Computed values

According to DFT-r2SCAN, P on Si's site with added H near the interface of nitrided SiO2 on 4H-SiC(11-20) (2.2 Å into the 4H-SiC from interface 1) (remark: one site in one model; its depth differs with its charge; the same calculation in HSE06 missed its lab check) has a position of the +2/0 charge transition level relative to the valence-band maximum of 4H-SiC of 1.77 eV.